Within DFT-r2SCAN, La2Cu5Ge3 (Ibam) is found to have a bandwidth of hyperbolic dispersion of 0.00 eV and an average imaginary part of the interband relative permittivity (800–2500 nm) of 37.
tetragonal SrAu4 (I4/mmm, no. 139) was studied in DFT-r2SCAN, where its resistivity × MFP, worst axis equals 17.6 ×10⁻¹⁶ Ω m².